When Zn2SnSiP4 (No. 82) is calculated with TASK, the calculated difference between the minimum direct gap and the fundamental gap with the TASK functional is 0.53 eV.
When the (203) surface of ThMg (P4/nmm) is calculated with GGA-PBEsol, the E_vac − EF is 3.70 eV.